Simulation summary

When Ta₃V₂CN₄ [P3m1, #156] is calculated with r2SCAN, the resistivity ρ at 300 K is 31.6 μΩ cm. We ran HSE06 on Cu2ZnGeSeS2Te [Cm] (remark: doubtful: it includes the strain energy of another functional's geometry) and found that its E_form is -0.44 eV atom⁻¹. We ran OFR2 on Sc₂InSb [R-3m, #166] and found that its E_form is -0.60 eV atom⁻¹. We ran r2SCAN on WRuAg2 [I-4m2] (remark: without LO-TO splitting) and found that its highest Γ-point phonon frequency is 209 cm-1. When Cd₂GeTe₄ [I-4, #82] is calculated with r2SCAN, the harmonic average of the effective mass of holes over crystal directions is 0.238 m_0. We ran LDA on MgSc₂Al [Fm-3m, #225] and found that its incompressibility is 73 GPa. We ran PBEsol on LaCoBN [P4/nmm, #129] and found that its calculated E_g is 0.00 eV. We ran r2SCAN on K₂ScF₅ [P4/mmm, #123] and found that its mass density is 2.435 g/cc, its mean distance to the closest neighbouring atom is 2.229 Å, its a is 6.085 Å, its cell parameter along the c axis is 4.018 Å and its mean distance between the scandium site and the 6 closest atoms is 1.993 Å. We ran r2SCAN+D3(BJ) on Ca₅B₃O₉F [Cm, #8] and found that its calculated minimum direct band gap is 4.905 eV. We ran PBEsol on In₃AlAs₂Sb₂ [P3m1, #156] (at 4 GPa) and found that its frequency of the lowest Γ-point optical mode (negative values denote imaginary frequencies) is 16.04 cm-1. We ran PBEsol+D3(BJ) on Rb2InBr5 [P4/mmm] and found that its cell volume per atom is 35.6 Å^3/atom. When SrAgSi [P6₃/mmc, #194] is calculated with WC, the electronic DOS in a window of about ±0.2 eV centered on the Fermi energy is 0.967 states/eV per atom. When Ag₂CdSnSe₄ [I-42m, #121] (+4.5% biaxial strain in the (110) plane, other dimensions held) is calculated with PBEsol, the calculated E_g is 0.00 eV. When Mg₂ZnO₃ [P-6m2, #187] is calculated with M06, the calculated minimum direct band gap is 4.956 eV. We ran HSE06 on Ca₃AuN [Pm-3m, #221] (+2.4% uniaxial strain along [001]) and found that its calculated E_g is 0.00 eV. We ran mBEEF on Be₂CdPbSe₄ [I-4, #82] and found that its m_e* is 0.39 m_0. We ran MACE-MPA-0 (machine-learned potential) on Mg₃Cd₃Se₅Te [P3m1, #156] and found that its cell volume per atom is 29.7 Å^3/atom. When Be₄Te₃Se [Amm2, #38] (+3% biaxial strain in the (010) plane, other dimensions held) is calculated with AM05 (remark: without LO-TO splitting), the highest Γ-point phonon frequency is 493 cm-1. We ran PBEsol on SrRu₃Ga₂ [P6/mmm, #191] and found that its cell volume per atom is 17.3 Å^3/atom. We ran HSE06 on GaP [P6₃/mmc, #194] (remark: doubtful: it includes the strain energy of another functional's geometry) and found that its ΔE relative to the ZB phase is 542.4 meV per atom. We ran PBEsol on Pb₄MgS₅ [R-3m, #166] and found that its single-crystal elastic constant C33 is 96.38 GPa, its single-crystal elastic constant C44 is 46.91 GPa, its Voigt-Reuss-Hill Poisson ratio ν_VRH is 0.285, its longitudinal wave velocity of the polycrystalline aggregate is 3.874 km s⁻¹, its transverse sound velocity v_t of the polycrystalline aggregate is 2.126 km s⁻¹ and its Debye temperature from elastic wave velocities is 244.4 K. When BeHgS₂ [Cm, #8] is calculated with PBEsol+D3(BJ), the m_e* is 0.19 m_0. When SrCa2LaNi [P4/mmm] is calculated with SevenNet-l3i5 (machine-learned potential), the E_form is -0.05 eV atom⁻¹. We ran PET-OMat-S (machine-learned potential) on LaTaN₂Te [P4mm, #99] and found that its single-crystal elastic constant C44 is 24.49 GPa, its Voigt-Reuss-Hill Poisson ratio ν_VRH is 0.319, its longitudinal wave velocity of the polycrystalline aggregate is 4.661 km s⁻¹, its transverse sound velocity v_t of the polycrystalline aggregate is 2.404 km s⁻¹ and its Debye temperature from elastic wave velocities is 290.8 K.